DFT results

HSE06 gives Fe substituting for Al (2-fold site) in BaNi2Al9 in P6/mmm (1 in 18) a density of states within about 0.4 eV of the Fermi energy of 0.235 states/eV per atom, an electron spin polarization in an energy window around E_F of -5.40 %, a total spin moment m_s of the cell of 3.118 μB and a maximum spin magnetic moment on a single atom of 2.884 μB. LDA predicts that CaBiBS4 in C2/m has an orientationally averaged effective hole mass (harmonic average) of 0.561 m_0. optPBE-vdW predicts that BaPt4Si4(100) in I4/m (16.9 Å film) (remark: doubtful: it includes the strain energy of another functional's geometry) has a surface energy of 1.25 J/m². HSE03 predicts that the point defect V(Pt)[0] (site 1 of 3) in Ca2Pt4ZnSi3 in P-4m2 (40-atom cell) has a density of states within about 0.4 eV of the Fermi energy of 0.422 states/eV per atom. MACE-MPA-0 (machine-learned potential) predicts that the point defect Co(Gd)[0] in Gd3CoAlS7 in P63 (24-atom cell, from the pure elements) has a formation energy of 5.81 eV. HSE06 gives the (100) surface of Mg4In3Ga2 in C2/m (9.2 Å film) a computed electronic band gap of 0.00 eV. LDA predicts that the point defect V(Pt)[0] (next to 12 Pt) in CoPt4 in I4/mmm (25-atom cell) has a density of states within about 0.4 eV of the Fermi energy of 1.327 states/eV per atom, an electron spin polarization in an energy window around E_F of -18.85 %, a total spin moment m_s of the cell of 13.46 μB and a maximum spin magnetic moment on a single atom of 1.892 μB. r²SCAN predicts that Mg2InBi in P4/mmm has a density of states within about 0.4 eV of the Fermi energy of 0.351 states/eV per atom. HSE06 predicts that LuBiO3 in Pnma has a computed minimum direct band gap of 4.005 eV. HISS gives the point defect Ge(Si) in Co3Si in I4/mcm (1 in 8) (remark: doubtful: the run may have ended in a false, metastable or unconverged electronic or spin state) a density of states within about 0.4 eV of the Fermi energy of 0.209 states/eV per atom, an electron spin polarization in an energy window around E_F of 2.48 %, a total spin moment m_s of the cell of 36.46 μB and a maximum spin magnetic moment on a single atom of 1.758 μB. r²SCAN predicts that Te(110) in Pm-3m (8.9 Å film) has a density of states within about 0.2 eV of the Fermi energy of 0.722 states/eV per atom. PET-MAD-S 1.6 (machine-learned potential) predicts that SrZn2F6 in C2/m has a bulk modulus B_0 of 61 GPa. HSE06@PBE gives a sheet of Janus SnSSe in P3m1 (3 layers) (remark: doubtful) an ionization potential (IP) of 6.87 eV. r²SCAN gives Zr5TiN in Cm a mean Zr NN distance of 2.253 angstrom and a mean Ti NN distance of 2.090 angstrom. LDA predicts that the point defect Ga(i)[0] in Y2Pt3PdGa2 in P3m1 (32-atom cell, from the pure elements) (remark: doubtful: it includes the strain energy of another functional's geometry) has a formation energy of -0.45 eV. r2SCAN-L predicts that a neutral Al-on-Pt antisite in Ru2Pt2NiAl5 in P4/mmm (40-atom cell) has a density of states within about 0.4 eV of the Fermi energy of 0.377 states/eV per atom.